Calculated properties

gaseous FeS, name: iron monosulfide by binary-encounter-Bethe (BEB) theory on G0W0 levels//ωB97X-D3(BJ) (remark: not checked against measurements) → total electron impact ionisation cross-section at 70 eV 9.08 Å², total electron impact ionisation cross-section at 100 eV 8.71 Å², total electron impact ionisation cross-section at 200 eV 7.01 Å², total electron impact ionisation cross-section at 500 eV 4.28 Å², total electron impact ionisation cross-section at 1000 eV 2.66 Å²
BN [F-43m], C on B's site next to Mg on B's site, charge -1, spin 1/2, about C1 symmetry, nucleus: B with 4 N at 1.54 to 1.59 Å, 2.55 Å from the atom with the most spin by DD-PBE0 on HSE06 geometries (remark: this charge is never the stable one) → ¹¹B isotropic HFCC 11.1 MHz, ¹¹B anisotropic hyperfine constant b (A∥ = a + 2b) 1.82 MHz, e²qQ/h for ¹¹B 0.30 MHz, site spin magnetisation (Voronoi-cell integration) 0.017 electrons
hydroxylated α-cristobalite SiO<sub>2</sub>(101) (single silanols, 4.9 OH/nm²), reaction O-Si(NMe2)3* + H2O → O-Si(NMe2)2(OH)* + HNMe2 (co-reactant's ligand exchange; following O-H* + Si(NMe2)4 → O-Si(NMe2)3* + HNMe2; the grafted Si is bonded to one O of the surface), 1.63 nm² surface cell by transition-state theory on HSE06-D3(BJ)//r2SCAN+rVV10 (remark: r2SCAN+rVV10 missed its lab check on barriers) → log10 k for the surface reaction of the adsorbed reactant (k in s⁻¹, 300 °C) 0.3, log10 k for the surface reaction of the adsorbed reactant (k in s⁻¹, 400 °C) 2.0
substitutional Ga on the Si site near the interface of SiO<sub>2</sub> on the polar faces of GaN, interface 2 between GaN (N face, (000-1)) and amorphous SiO<sub>2</sub>, 1.3 Å into the SiO<sub>2</sub>, mixed site with 1 N and 3 O neighbours by TASK (remark: one site in one model; shallow levels aren't counted) → lowest-energy charge state with the Fermi level at the GaN valence band edge 1 e, stable defect charge state at E<sub>F</sub> = E<sub>C</sub> of GaN -1 e
one adsorbed aluminum atom at a step with a triangular microfacet (B type) on the (111) surface of palladium by transition-state theory on PBEsol (remark: the same calculation in r2SCAN+rVV10 missed its lab check on barriers; the adatom is metastable, as it's lower once it enters or rearranges the surface; the program warned about an electronic state) → Γ<sub>hop</sub> per path for step descent at 25 °C 73 s⁻¹, Γ<sub>hop</sub> per path for step descent at 100 °C 11000 s⁻¹, Γ<sub>hop</sub> per path for step descent at 250 °C 3.3e+06 s⁻¹, Γ<sub>hop</sub> per path for step descent at 400 °C 7.7e+07 s⁻¹
indium monophosphide [F-43m, cubic], ordered alloy with Be substituting for 1 of 8 In atoms, charge-neutral In<sub>7</sub>BeP<sub>8</sub> cell with F-43m symmetry, under [111] uniaxial tensile stress, remaining stresses zero by r2SCAN → interatomic distance of the most elongated Be-P neighbor pair at 0% strain in tension 2.281 angstrom, interatomic distance of the most elongated Be-P neighbor pair at 1% strain in tension 2.301 angstrom, interatomic distance of the most elongated Be-P neighbor pair at 2.5% strain in tension 2.333 angstrom, interatomic distance of the most elongated Be-P neighbor pair at 5% strain in tension 2.407 angstrom, interatomic distance of the most elongated Be-P neighbor pair at 7.5% strain in tension 2.541 angstrom, interatomic distance of the most elongated Be-P neighbor pair at 8.8% strain in tension 2.706 angstrom
V2AlC [P63/mmc], O trapped at a vacancy of C, O next to 6 V, including the vacancy's formation, O taken from H2O with release of H2, removed C referred to the pure element by r2SCAN+rVV10 on rescaled r2SCAN geometries (remark: not checked against measurements) → heat of solution without zero-point correction 0.40 eV, impurity solution energy after r2SCAN zero-point correction 0.19 eV
amorphous indium gallium zinc oxide with an atomic ratio of In:Ga:Zn = 5:1:6, Ga atom (neighbours O at 1.84, 2.01, 2.04 and 2.07 Å; H at 1.68 Å; nearest metal Zn at 2.80 Å; 1.68 Å from the defect) at an O vacancy holding two H (charge +2; as one H on metal and a hydroxyl; the missing O was bonded to 2 In and 1 Ga; nearest metals Ga at 1.8 Å, In at 2.3 Å, In at 2.4 Å, Zn at 3.4 Å and Zn at 3.7 Å) by r2SCAN (remark: such values missed their lab check; a learned potential made the glass) → ⁷¹Ga quadrupole coupling C_Q (eQV_zz/h) -26.1 MHz, asymmetry parameter η of the electric field gradient tensor 0.63
non-crystalline Si<sub>4</sub>O<sub>5</sub>N<sub>2</sub>, reaction Si-N + HCl → Si-Cl + H-N of one molecule with one Si-N bond, at one 1.71 Å bond picked as typical, with the attacked Si bonded to 1 O and 3 N, and the leaving N to 3 Si at angles of 113° and 119° to the bond, before the molecule comes by r2SCAN+rVV10 (remark: a learned potential made the glass) → Bader atomic charge Q of the attacked silicon centre 3.13 e, Bader charge of the leaving nitrogen -2.32 e
yttrium in place of an tantalum atom in amorphous Ta<sub>50</sub>N<sub>32</sub>O<sub>18</sub>, average over sites by RPBE on r2SCAN geometries (remark: not checked against measurements; a learned potential made the glass) → substitution energy with bulk Y and bulk Ta as reference states -0.18 eV
clean (-111) surface of monoclinic ZrO<sub>2</sub>, ordered monolayer of the phosphonic acid C12H24F3O3P (R-PO(OH)2 → RPO3H* + H*, R = 12,12,12-trifluorododecyl, H* on a surface anion) by r2SCAN+rVV10 on rev-vdW-DF2 geometries (remark: this kind of calculation missed its lab check; at one density or more, a proton has passed between the heads, so the equation gives their average form; at one density or more, protons moved, so the layer isn't quite the equation's product) → most favorable packing density by energy per molecule (2.25 or 4.51) 2.25 molecules/nm²
β-Si<sub>3</sub>N<sub>4</sub>(0001) with 6.0 NH<sub>2</sub>/nm² and 6.0 NH/nm², band of the Si-N stretch of NH2 bonded to Si (mixed with the motion of the slab's own bonds; rock of NH2 bonded to Si; 8 modes per cell) at the reacting site after the step N-H* + MoCl5 → N-MoCl4* + HCl, 1.5 nm² supercell by rev-vdW-DF2 (remark: such values missed their lab check in r2SCAN+rVV10; other bonds also changed, which the equation doesn't show; the product may have lower forms) → harmonic vibrational frequency (intensity-weighted average) 859 cm⁻¹
Ir(111), with a quarter layer of O in fcc hollows (2×2), C atom (bonded to H and 2 C, and to Ir of the surface) of intact adsorbed (1,3-cyclohexadiene)(methylcyclopentadienyl)iridium, coverage 0.98 per nm² by r2SCAN+rVV10 (remark: partly dissociated, with a bond stretched by over 18%; a bond of the surface opens) → C–H bond length 1.09 angstrom, minimum bond distance r<sub>min</sub>(C–C) 1.46 angstrom, max. C-C bond distance 1.55 angstrom, C–Ir(surf) bond length 2.15 angstrom, vertical distance above the highest heavy atom of the adsorbate-free surface 1.0 angstrom
In_4 on F-terminated TiN(111), F filling every site of the next N layer, best structure from the search, no reaction with the substrate by r2SCAN+rVV10 (remark: this method missed its lab check; a larger cell may hold a lower, longer shape; an idealized termination) → E_(N−1) + E<sub>1</sub> − E<sub>N</sub> (adsorbed clusters and isolated adatom) 1.30 eV
bixbyite diindium trioxide, nearest-neighbor F<sub>O</sub>–V<sub>In</sub> pair, In site type: 6 × O at mean 2.19 Å, spin polarization 1 μB at q = +1 and 0 μB at q = 0 by DD-r2SCAN (remark: one charge is never the lowest (negative U)) → ΔQ in the one-dimensional configuration coordinate diagram (+1/0) 3.41 amu^½ Å, largest atomic displacement between the +1 and 0 charge states 0.13 angstrom
α-AlF<sub>3</sub>(01-12) carrying one AlF<sub>3</sub> adspecies, reaction Al(OiPr)* + 2 F* → AlF2(OiPr)(g) at the added Al atom (originally bonded to 5 F), surface unit cell of 1.92 nm² by RPBE//r2SCAN+rVV10 (remark: not checked against measurements) → ΔE<sub>des</sub> of the etch product 1.87 eV
non-crystalline GeSe, reaction Ge-Se + H2 → Ge-H + H-Se of one molecule with one Ge-Se bond, minimum from a search over such bonds by r2SCAN on r2SCAN+rVV10 geometries (remark: the same calculation in r2SCAN+rVV10 missed its lab check on reaction energies; a learned potential made the glass) → ΔE<sub>rxn</sub> (vs. free molecule + empty glass, negative = favourable) 0.18 eV
RhCp(CO)2 adsorbed on Rh(100) by detailed balance with unit sticking on RPBE//rev-vdW-DF2 (remark: the same calculation in rev-vdW-DF2 missed its lab check on binding energies; an adsorbate's ring lies on the surface, and has nearly left its metal) → log10 k<sub>des</sub>(200 °C) in s⁻¹ 0.6, log10 k<sub>des</sub>(300 °C) in s⁻¹ 3.8, log10 k<sub>des</sub>(400 °C) in s⁻¹ 6.0
InGaZnO4 [P2/m], W on Ga's site, Ga and Zn ordered in rows, charge +1, spin 1, about Cs symmetry, nucleus: In with 6 O at 2.15 to 2.26 Å, 3.7 Å from the atom with the most spin by r2SCAN on HSE06 geometries (remark: the isotropic part lacks core polarization) → isotropic hyperfine coupling constant a<sub>iso</sub> for ¹¹⁵In 36.1 MHz, anisotropic ¹¹⁵In hyperfine interaction constant b (A∥ = a + 2b) 1.14 MHz
HBr/TiC(100), clean surface, coverage 0.82 per nm², reacted: split into Br (on Ti) and H (on C), 1 Br-H bond opened by r2SCAN+rVV10 (remark: this method missed its lab check; other products may be lower) → E<sub>ads</sub> for reactive adsorption from the gas phase (negative if exothermic) -1.69 eV
SiH<sub>3</sub>CH<sub>3</sub>* → CH<sub>3</sub>* + SiH<sub>3</sub>* on Cl-precovered, Si-terminated NiSi<sub>2</sub>(111) (9.5 Cl/nm²), 1.15 nm² surface supercell by harmonic transition-state theory on RPBE//rev-vdW-DF2 (remark: the surface itself rearranges; the barrier may be too high, as the path starts above the reactants' lowest state; the layer rearranges into a higher form than its reference, and a lower one may exist; the reactant is unbound in this method, so this means little) → log10 of the forward rate coefficient in s⁻¹ at 200 °C -35.0, log10 of the forward rate coefficient in s⁻¹ at 300 °C -27.0, log10 of the forward rate coefficient in s⁻¹ at 400 °C -21.4
wurtzite gallium mononitride [P6<sub>3</sub>mc, hexagonal], Rh<sub>Ga</sub> defect, charge -1, spin 3/2, about C3v symmetry, nucleus: Rh with 4 N at 2.13 Å, part of the defect and with the most spin by DD-PBE0 on HSE06 geometries → site spin magnetisation (Voronoi-cell integration) 2.067 electrons
N(CH<sub>3</sub>)<sub>4</sub>⁺-assisted Ge–Si cleavage by aqueous OH⁻ in the GeH(SiH<sub>3</sub>)<sub>2</sub>-SiH<sub>3</sub> model of SiGe, direct reaction with 1 M pre-associated etchant without forming an adduct, 3 extra explicit solvent waters by PBE0-D3(BJ)/SMD//B3LYP-D4 (remark: this method missed its lab check) → ΔG<sub>RC</sub> relative to isolated reactants (T = 25 °C) 28.8 kJ/mol, relative free energy of the first TS at 25 °C (Ge–O formation, Ge–Si rupture and H transfer, separated reactants taken as zero) 111.0 kJ/mol, Gibbs free energy of the intermediate (bond cleaved, new group on the central atom) relative to the separated reactants at 25 °C 111.1 kJ/mol, relative Gibbs energy of TS2 (hydrogen transfer, 25 °C, separated reactants as zero) 115.9 kJ/mol, ΔG of the product complex vs. separated reactants (25 °C) 43.2 kJ/mol
ZrO<sub>2</sub> (polar orthorhombic, No. 29) doped with Ge and Sn on 6.25% and 6.25% of the cation sites respectively, no applied stress, one quasirandom Zr<sub>28</sub>Ge<sub>2</sub>Sn<sub>2</sub>O<sub>64</sub> supercell, lowest-energy route found for polarity inversion of 32 f.u., path unconstrained by LDA (remark: not checked against measurements; the path passes a structure below both polar states) → switching barrier E<sub>b</sub> 4.5 meV per formula unit
amorphous indium zinc oxide with an atomic In:Zn ratio of 5:1, In atom (neighbours O at 2.13, 2.20, 2.23, 2.23, 2.28 and 2.39 Å; nearest metal Zn at 2.87 Å; 2.4 Å from the defect) at an O vacancy (charge +2; the missing O was bonded to 4 In; nearest metals In at 1.8 Å, In at 2.4 Å, In at 2.9 Å, In at 3.0 Å and Zn at 3.2 Å) by LAK on r2SCAN geometries (remark: such values missed their lab check, which had only other elements; a learned potential made the glass) → indium-115 quadrupolar coupling C_Q -221 MHz, asymmetry parameter η of the electric field gradient tensor 0.44
tetragonal germanium(IV) oxide, Sc<sub>Ge</sub> defect, lowest-energy configuration for each charge state by DD-r2SCAN (remark: the supercell may bias an open shell's anisotropy; not checked against measurements) → dE_f/dε for biaxial strain in the (001) plane, tension positive, q = 0 -187 meV/%, dE_f/dε (uniaxial stress ∥ [100], tensile ε > 0, q = 0) -49 meV/%
adsorbate-free W(110), S atom (bonded to 4 W of the surface) of reacted SOCl2 (split into S (on W), O (on W) and 2 × Cl (on W)), θ = 0.88 nm⁻² by PBEsol ΔSCF on r2SCAN+rVV10 geometries (remark: its lab check passed, but had no case like this; other products may be lower) → E<sub>B</sub>(S 2p3/2) (E<sub>F</sub> = 0, calibrated to one experimental line) 162.09 eV
reaction Rh(CH2CHCH2)(CO)2* → Rh(CH2CHCH2)(CO)* + CO* on Si-terminated MnP-type RhSi(011) (axes b < a < c) precovered with 7.6 I per nm², 1.58 nm² surface supercell by rev-vdW-DF2 → Rh-C bond length in the transition state (breaking bond) 2.80 angstrom, magnitude of the imaginary frequency at the transition state in the rigid-slab approximation 73 cm⁻¹, transition-state net Bader charge of the adsorbate 0.00 e, ZPE(TS) − ZPE(reactant state) -0.05 eV
fluorinated beta-phase Ga<sub>2</sub>O<sub>3</sub>(010) carrying 2.9 on-top F and 8.7 bridging F per nm², etch step *GaF3 + *O + HF(g) + H2O(g) → *GaF3-F + *O-H + H2O(g) (HF splitting its H-F bond over GaF3 and O, with H2O as the proton's relay), 1.37 nm² supercell by r2SCAN+rVV10 (remark: not checked against measurements; a barrierless path may exist; a higher saddle may lie on the way; the saddle covers only a later part of the step; the surface is metastable, as it has a lower form) → E<sub>a</sub> (from the adsorbed state) 0.93 eV, TS energy relative to isolated reactants -1.89 eV, ΔE<sub>overall</sub> (maximum of later-state minus earlier-state energy, incl. desorption) 1.86 eV
reaction Al(Me-amd)I2* → AlI2* + Me-amd* on Al/Cu-terminated η2-CuAl(001) (axes b < c < a), Me-amd: N,N'-dimethylacetamidinate by r2SCAN+rVV10//rev-vdW-DF2 (remark: this method puts whole depositions too far uphill) → Δ<sub>r</sub>E for separately adsorbed species 0.22 eV
diamond(110) with H covering the rest of the surface, reaction CH3* → CH2* + H* (decomposition of an adsorbed fragment; the group's H moves to a surface C atom that is bonded to its site) at two bonded surface atoms (C-CH3 and bare C), 1.07 nm² surface cell by RPBE//r2SCAN+rVV10 (remark: r2SCAN+rVV10 missed its lab check on barriers) → E<sub>a</sub> 1.65 eV, reverse barrier 1.56 eV
amorphous indium gallium zinc oxide with an atomic ratio of In:Ga:Zn = 2:1:1, O atom (bonded to 3 In; to 3 In and 1 Ga without the defect; 3.76 Å from the defect) at an O vacancy (charge +2; the missing O was bonded to 3 In and 1 Ga; nearest metals In at 2.2 Å, In at 2.3 Å, Ga at 2.4 Å, In at 2.5 Å and In at 3.3 Å) by HSE06 on r2SCAN geometries (remark: such values missed their lab check; a learned potential made the glass) → C_Q(¹⁷O) 5.50 MHz